- monoclinic Nb2NiSe4S2 (C2/m): r²SCAN+rVV10 interband ε_2 at 0.5 eV 9.0, interband ε_2 at 0.75 eV 5.8, interband ε_2 at 1 eV 4.6, interband ε_2 at 1.25 eV 8.0, interband ε_2 at 1.5 eV 6.6, interband ε_2 at 2 eV 9.6
- tetragonal CaInBi2 (P4/mmm): r²SCAN+rVV10 interband ε_2 at 0.5 eV 71, interband ε_2 at 0.75 eV 56, interband ε_2 at 1 eV 53, interband ε_2 at 1.25 eV 39, interband ε_2 at 1.5 eV 21, interband ε_2 at 2 eV 13
- tetragonal InGa6Al (P4/mmm): DFT-r2SCAN interband ε_2 at 0.5 eV 216, interband ε_2 at 0.75 eV 136, interband ε_2 at 1 eV 74, interband ε_2 at 1.25 eV 59, interband ε_2 at 1.5 eV 49, interband ε_2 at 2 eV 18
- rhombohedral La2RuAl3 (R-3m): DFT-r2SCAN interband ε_2 at 3 eV 18, interband ε_2 at 5 eV 8.1
- trigonal Sr2AgAuBi2 (P3m1): r²SCAN+rVV10 interband ε_2 at 3 eV 12, interband ε_2 at 5 eV 6.3
- monoclinic La2CuAu (P2_1/m): DFT-r2SCAN interband ε_2 at 3 eV 7.3, interband ε_2 at 5 eV 5.2
- orthorhombic Ag2GaSnTe4 (Fmm2): r²SCAN+rVV10 interband ε_2 at 0.5 eV 0.99, interband ε_2 at 0.75 eV 2.1, interband ε_2 at 1 eV 5.3, interband ε_2 at 1.25 eV 5.9, interband ε_2 at 1.5 eV 4.9, interband ε_2 at 2 eV 3.6
- orthorhombic Nb3GaSi (Cmmm): DFT-r2SCAN interband ε_2 at 3 eV 20, interband ε_2 at 5 eV 11
- orthorhombic Pd5Pt6In (Immm): DFT-r2SCAN interband ε_2 at 3 eV 11, interband ε_2 at 5 eV 4.5
- Zr3Pt3ZnIn2 (Amm2): DFT-r2SCAN interband ε_2 at 3 eV 15, interband ε_2 at 5 eV 12
- orthorhombic BaAgGe (Pmma): DFT-r2SCAN interband ε_2 at 0.5 eV 16, interband ε_2 at 0.75 eV 17, interband ε_2 at 1 eV 10, interband ε_2 at 1.25 eV 13, interband ε_2 at 1.5 eV 11, interband ε_2 at 2 eV 10
- BaRhZn2Ga (P4/mmm): DFT-r2SCAN interband ε_2 at 3 eV 16, interband ε_2 at 5 eV 6.9
- tetragonal Y2MgSnN (P4/mmm): DFT-r2SCAN interband ε_2 at 0.5 eV 26, interband ε_2 at 0.75 eV 13, interband ε_2 at 1 eV 9.1, interband ε_2 at 1.25 eV 7.3, interband ε_2 at 1.5 eV 6.9, interband ε_2 at 2 eV 10
- Y2RuIr (P4/mmm): DFT-r2SCAN interband ε_2 at 0.5 eV 103, interband ε_2 at 0.75 eV 39, interband ε_2 at 1 eV 20, interband ε_2 at 1.25 eV 15, interband ε_2 at 1.5 eV 13, interband ε_2 at 2 eV 8.8
- orthorhombic Zr3RhIr2 (Immm): DFT-r2SCAN interband ε_2 at 3 eV 17, interband ε_2 at 5 eV 14
- ScTa5C6 (C2/m): DFT-r2SCAN interband ε_2 at 0.5 eV 78, interband ε_2 at 0.75 eV 40, interband ε_2 at 1 eV 18, interband ε_2 at 1.25 eV 12, interband ε_2 at 1.5 eV 9.8, interband ε_2 at 2 eV 6.7
- tetragonal CaPd9Sn2 (P4/mmm): DFT-r2SCAN interband ε_2 at 0.5 eV 39, interband ε_2 at 0.75 eV 41, interband ε_2 at 1 eV 46, interband ε_2 at 1.25 eV 50, interband ε_2 at 1.5 eV 39, interband ε_2 at 2 eV 24
- tetragonal LaCoGe3 (I4mm): DFT-r2SCAN interband ε_2 at 3 eV 17, interband ε_2 at 5 eV 12
- tetragonal La2NiPt3Sn4 (P-4m2): DFT-r2SCAN interband ε_2 at 0.5 eV 65, interband ε_2 at 0.75 eV 32, interband ε_2 at 1 eV 24, interband ε_2 at 1.25 eV 21, interband ε_2 at 1.5 eV 17, interband ε_2 at 2 eV 15
- orthorhombic Sr2CaN (Immm): r²SCAN+rVV10 interband ε_2 at 0.5 eV 12, interband ε_2 at 0.75 eV 5.6, interband ε_2 at 1 eV 7.4, interband ε_2 at 1.25 eV 6.9, interband ε_2 at 1.5 eV 4.2, interband ε_2 at 2 eV 3.1
- tetragonal Sc2GaAl (P4/mmm): DFT-r2SCAN interband ε_2 at 3 eV 16, interband ε_2 at 5 eV 6.9
- cubic TiCrMnAl (F-43m): DFT-r2SCAN interband ε_2 at 0.5 eV 16, interband ε_2 at 0.75 eV 23, interband ε_2 at 1 eV 29, interband ε_2 at 1.25 eV 32, interband ε_2 at 1.5 eV 30, interband ε_2 at 2 eV 26
- Zr2WIn (P4/mmm): DFT-r2SCAN interband ε_2 at 3 eV 26, interband ε_2 at 5 eV 12
- rhombohedral BaNi2Ge (R-3m): DFT-r2SCAN interband ε_2 at 3 eV 7.3, interband ε_2 at 5 eV 5.0